Calculated properties

With r2SCAN meta-GGA, we obtain for Ca4CdO5 [I4/m] a magnetic moment of 0.00 μB per atom.